Simulation summary

compound & symmetry & case & method & remark & result \\
\hline
Ti(0001) with 0.8 Cl per nm² on its terrace & - & etch step *TiCl + *Cl → TiCl2(g) (the Ti is an adatom, and takes Cl from the terrace), 1.19 nm² cell & r²SCAN+rVV10 & not checked against measurements; r2SCAN+rVV10's magnetism here may be an artefact; the open-shell product is less sure & reaction energy (to the separated products) 4.69 eV; desorption energy of the gaseous product 4.56 eV; desorption energy of the gaseous product (from its lowest adsorbed form found) 4.61 eV \\
Cu substituting for Al at the metastable form of the coincidence interface of Al-terminated θ-CuAl2(001) with Ta-terminated WC-type TaN(0001) & - & interface supercell with 3:15 surface cells, twist 15°, TaN strain components 0.1% and -3.7%, 1 antisite atom per 1.08 nm² & RPBE & not checked against measurements; an idealized interface, with no sites tried inside the TaN; the clean interface may be only metastable & segregation energy from a substitutional site in bulk CuAl2 (negative if bound) (most stable site) -0.21 eV \\
gaseous RuI & - & name: ruthenium monoiodide & CCSD(T)//ωB97X-D3(BJ) & not checked against measurements; not a one-electron transition, so may not be a spectrum's first strong band; probably a little low, as the bonds to iodine come out too short & anion vertical detachment energy 1.74 eV \\
gallium zinc oxide (amorphous, 1 Ga per 1 Zn) & - & O atom (bonded to 2 Ga and 1 Zn; 2.66 Å from the defect) at an O vacancy holding two H (charge +2; as one H on metal and a hydroxyl; the missing O was bonded to 2 Ga and 2 Zn; nearest metals Ga at 1.8 Å, Zn at 2.6 Å, Zn at 2.9 Å, Ga at 3.0 Å and Zn at 3.1 Å) & HSE06 on r²SCAN geometries & such values missed their lab check; a learned potential made the glass & quadrupole coupling C_Q of ¹⁷O 6.35 MHz \\
hydroxylated α-cristobalite SiO2(101) with 4.9 single silanols per nm² & - & reaction O-H* + YCp3 → O-Y(C5H5)2* + CpH (first ligand exchange), 1.63 nm² surface cell & HSE06-D3(BJ)//r²SCAN+rVV10 & r2SCAN+rVV10 missed its lab check on barriers & activation barrier (from the adsorbed state) 0.72 eV; transition-state energy (relative to the separated reactants) -0.77 eV; reverse barrier (from the adsorbed products) 0.74 eV; overall barrier (largest rise from any state to a later one, desorption included) 0.72 eV \\
PtAl2 & Fm-3m & (111) surface, outer planes as cut: Pt/Al/Al/Pt at depths of 0.0/0.9/2.6/3.4 Å & r²SCAN+rVV10//rev-vdW-DF2 & not checked against measurements & work function 4.56 eV \\
zinc-blende gallium arsenide & - & N-As pair (N_As–As_Ga), defect charge of 0 & DFT-r2SCAN & such values missed their lab check; one k-point can split like atoms by about 0.3 eV & initial-state As 3d binding-energy shift from the perfect crystal (one atom 1.5 Å from the defect's centre) 1.07 eV; initial-state As 3d binding-energy shift from the perfect crystal (mean over 3 atoms 3.4 Å from the defect's centre) 0.42 eV; initial-state As 3d binding-energy shift from the perfect crystal (mean over 5 atoms 3.9 Å from the defect's centre) -0.02 eV; initial-state As 3d binding-energy shift from the perfect crystal (mean over 3 atoms 4.8 Å from the defect's centre) -0.17 eV \\
third intermediate in the aqueous cleavage of the Si-O bond of Si(OH)F2-OSi(OH)3 (a cluster model of SiO2) by water & - & 3 further explicit waters, in pure water, associative path; at this point: adduct & ωB97M-V/SMD//B3LYP-D4 & - & Si-O Wiberg bond order (bond to the leaving group) 0.39; intrinsic atomic orbital charge on the central Si 1.99 e; intrinsic atomic orbital charge on the leaving O -0.86 e \\
2D MoS2 (one monolayer thick) after uptake of 11.5 H atoms per nm² & - & 1.40 nm² surface cell & r²SCAN+rVV10 & a rebuilt layer, which a real surface needn't reach; from a provisional projection & mean ICOHP of the intact back bonds to Mo before the modification (surface S bonded to 1 H of the added atoms) -3.46 eV; mean ICOHP of the intact back bonds to Mo after the modification (surface S bonded to 1 H of the added atoms) -2.64 eV \\
H interstitial in amorphous In-Ga-Zn-O (In:Ga:Zn = 3:1:1) & - & q = -1, hydroxyl site: O coordinated by In (2.14 Å), In (2.17 Å), next O 2.37 Å away from H & DFT-r2SCAN & a learned potential made the glass; this method's wavenumbers just missed their lab check & harmonic O-H stretch wavenumber 3697 cm-1; O-H bond length 0.968 Å; Bader charge of H 0.58 e \\
Ga12NiLu4 & Im-3m, cubic & geometry optimized at the r²SCAN level & LAK + Boltzmann transport with a constant relaxation time & the same calculation in r2SCAN missed its lab check on Hall coefficients for a constant mean free path; the mean Hall coefficient's sign depends on the scattering that is assumed & ordinary weak-field Hall coefficient at 295 K (negative if electron-like) -7.72 ×10⁻¹⁰ m³/C \\
an isolated pair of neutral K and Ca atoms & - & lowest electronic state found, classical scattering by the repulsive part of the potential, by centre-of-mass energy & scalar-relativistic MP2 & not checked against measurements & momentum-transfer cross section (at 100 eV) 3.79 Å²; momentum-transfer cross section (at 300 eV) 2.05 Å²; momentum-transfer cross section (at 1000 eV) 0.951 Å²; momentum-transfer cross section (at 3000 eV) 0.417 Å² \\
monoclinic HfO2 & P21/c & Ir on Hf's site, net spin 0 μB at charge -1 and 1 μB at charge -2 & DFT-HSE06 & a lower electronic state was found; one charge is never the lowest (negative U); the carrier changes its orbital on the way; one vibration describes it poorly; from an extrapolated curve; such barriers missed their lab check, and real ones can be far lower & Marcus capture barrier (electron capture at charge -1) 0.24 eV \\
gas-phase DEA channel InCl(NH3) + e⁻ → In(NH3)⁻ (as loosely bound fragments) + Cl & - & - & ωB97M-V//ωB97X-D3(BJ) & not checked against measurements & thermochemical threshold energy at 0 K 4.46 eV \\
gas-phase dissociative ionization e⁻ + Si(OH)(OEt)3 → Si(OH)(OEt)2⁺ + OEt + 2 e⁻ & - & - & ωB97M-V//ωB97X-D3(BJ) & not checked against measurements; a structure keeps a stray imaginary mode & thermochemical threshold energy at 0 K 11.28 eV \\
5-layer stack of BN in Ab Ca Ac Ba Ab stacking & - & sites labeled bottom to top, uppercase for anions and lowercase for cations & r²SCAN+rVV10 & not checked against measurements & interlayer binding energy (per interface) 21.44 meV/Å²; electrostatic potential step (vacuum above minus below) -245.9 mV; out-of-plane 2D polarization (positive upward) -2.177 pC/m \\
α-aluminum oxide & - & H-Si pair (H_i–Si_Al), charge -1, C3 symmetry, atom: the defect's H, with 1 Si and 1 Al as neighbours & DFT-r2SCAN & - & single-atom (Einstein) wavenumber (stiffest axis, with all other atoms held) 2802 cm-1; single-atom (Einstein) wavenumber (middle axis, with all other atoms held) 1284 cm-1; single-atom (Einstein) wavenumber (softest axis, with all other atoms held) 1279 cm-1 \\
gas-phase reaction SnF4 → SnF3 + F & - & - & ωB97M-V//PBE0-D3(BJ) & - & bond dissociation enthalpy at 298 K 442.3 kJ/mol; Gibbs energy of reaction at 298 K and 1 bar 398 kJ/mol; Gibbs energy of reaction at 500 K and 1 bar 367 kJ/mol; Gibbs energy of reaction at 700 K and 1 bar 336 kJ/mol \\
the Σ13 (431)[-111] symmetric tilt grain boundary in CsCl-type NiAl & - & - & DFT-r2SCAN & not checked against measurements & work of separation 2.76 J/m² \\
the gas-phase ion-pair formation e⁻ + InCl3(NCMe) → InCl3⁻ + MeCN⁺ + e⁻ & - & NCMe: acetonitrile & B2GP-PLYP-D3(BJ)//ωB97X-D3(BJ) & not checked against measurements & thermochemical threshold energy at 0 K 10.62 eV \\
zinc-blende SiGe & F-43m, cubic & substitutional Fe on the Si site (Fe_Si), ordered-alloy cell, N↑ − N↓ equivalent to 4 μB with defect charge 0 and 5 μB with defect charge -1 & DFT-r2SCAN & the spin is unsure; depends on the cell's size; such values missed their lab check & relaxation energy (charge 0, from the geometry of charge -1) 0.02 eV; Huang Rhys factor (charge 0, from the geometry of charge -1) 1.2; effective phonon energy (charge 0, along the 0/-1 configuration coordinate) 18 meV; relaxation energy (charge -1, from the geometry of charge 0) 0.03 eV; Huang Rhys factor (charge -1, from the geometry of charge 0) 1.5; effective phonon energy (charge -1, along the 0/-1 configuration coordinate) 19 meV \\
4H-SiC (space group P6₃mc) in which Sn replaces 6.25% of the Si atoms (3.0×10²¹ cm⁻³) & - & ordered array of neutral impurities on hexagonal (h) sites, 4 nearest-neighbor C, pure host's r2SCAN lattice, local symmetry 3m, spin-orbit coupling neglected & DFT-r2SCAN & not checked against measurements; another form is close in energy, and other methods may prefer it & shift on doping of the fourth-lowest level into which the conduction band edge splits 0.345 eV; spectral weight of the fourth-lowest level into which the conduction band edge splits 9 % \\
Ni2VAl & Fm-3m & r2SCAN structure & LAK & the lattice has imaginary phonons at 295 K in one or more functionals & mean Fermi velocity 2.95 ×10⁵ m/s \\
gas-phase reaction WO(OtBu)4 → WO(OH)(OtBu)3 + Me2C=CH2 & - & - & transition-state theory on ωB97M(2)//ωB97M-V & not checked against measurements & log10 of the high-pressure rate constant in s⁻¹ (200 °C) -7.1; log10 of the high-pressure rate constant in s⁻¹ (300 °C) -3.4; log10 of the high-pressure rate constant in s⁻¹ (400 °C) -0.7 \\